DFT results

| crystal | space group | method | bulk modulus [GPa] |
|---|---|---|---|
| Hf2VS4 (hafnium vanadium sulfide) | C2/m | DFT (r2SCAN) | 87 |